Simulation summary

PBEsol+DMFT at 600 K gives CuY2O4 [I4/mmm] (double counting: following, kelvin: 600) a spectral weight on magnetic ions normalised to the total at the poorer edge of the DMFT energy gap, assigned 0 if there is no gap or a broad band sets it of 0.0 %.
PBEsol+DMFT at 600 K with a fixed double counting predicts that Co4La3Ge4 [I4/mmm] (double counting: fixed, kelvin: 600) has a spectral weight on magnetic ions normalised to the total at the poorer edge of the DMFT energy gap, assigned 0 if there is no gap or a broad band sets it of 0.0 %.
PBEsol+DMFT at 600 K with U = 6.5 eV gives Mn2O5S [I41/amd] (u: 6.5, double counting: following, kelvin: 600) a spectral weight on magnetic ions normalised to the total at the poorer edge of the DMFT energy gap, assigned 0 if there is no gap or a broad band sets it of 0.0 %.
PBEsol+DMFT at 600 K predicts that CoRb4O2F3 [P4/nmm] (double counting: following, kelvin: 600) has a spectral weight on magnetic ions normalised to the total at the poorer edge of the DMFT energy gap, assigned 0 if there is no gap or a broad band sets it of 89 %.
PBEsol+DMFT at 600 K with a fixed double counting predicts that Ti3Mn3O8 [P21/c] (double counting: fixed, kelvin: 600) has a spectral weight on magnetic ions normalised to the total at the poorer edge of the DMFT energy gap, assigned 0 if there is no gap or a broad band sets it of 0.0 %.
PBEsol+DMFT at 600 K with a fixed double counting gives TaMnP [P-62m] (double counting: fixed, kelvin: 600) a spectral weight on magnetic ions normalised to the total at the poorer edge of the DMFT energy gap, assigned 0 if there is no gap or a broad band sets it of 0.0 % and a DMFT average long-lived local moment per Mn atom of 1.2 Bohr magnetons.
PBEsol+DMFT at 600 K gives NiCu2O4 [Imma] (double counting: following, kelvin: 600) a spectral weight on magnetic ions normalised to the total at the poorer edge of the DMFT energy gap, assigned 0 if there is no gap or a broad band sets it of 0.0 %.
PBEsol+DMFT at 600 K with J = 0.57 eV and a fixed double counting gives Fe6Mn2Ti3Sc [P3m1] (j: 0.57, double counting: fixed, kelvin: 600) a spectral weight on magnetic ions normalised to the total at the poorer edge of the DMFT energy gap, assigned 0 if there is no gap or a broad band sets it of 0.0 %.
PBEsol+DMFT at 600 K with a fixed double counting gives FeV2S4 [C2/m] (double counting: fixed, kelvin: 600) a spectral weight on magnetic ions normalised to the total at the poorer edge of the DMFT energy gap, assigned 0 if there is no gap or a broad band sets it of 0.0 %.
PBEsol+DMFT at 600 K with a fixed double counting predicts that MnP2 [Pnnm] (double counting: fixed, kelvin: 600) has a spectral weight on magnetic ions normalised to the total at the poorer edge of the DMFT energy gap, assigned 0 if there is no gap or a broad band sets it of 0.0 %.
PBEsol+DMFT at 600 K with a fixed double counting predicts that Ni5Sr [P6/mmm] (double counting: fixed, kelvin: 600) has a spectral weight on magnetic ions normalised to the total at the poorer edge of the DMFT energy gap, assigned 0 if there is no gap or a broad band sets it of 0.0 %.
PBEsol+DMFT at 600 K predicts that MnSrSi2O6 [C2/c] (double counting: following, kelvin: 600) has a spectral weight on magnetic ions normalised to the total at the poorer edge of the DMFT energy gap, assigned 0 if there is no gap or a broad band sets it of 0.0 % and a DMFT average long-lived local moment per Mn atom of 4.9 Bohr magnetons.